Q: What does r2SCAN+rVV10 give for the reaction MoCl5 → MoCl4* + Cl* at a full inhibitor layer of pinacolborane (bound by HBpin → BC6H12O2* + ½ H2; 2.6 per nm²) on Mo(110) (clean surface) (1.54 nm² cell) (remark: an unconfirmed saddle)?
A: The Bader charge of the reacting Cl atom at the transition state is -0.65 e.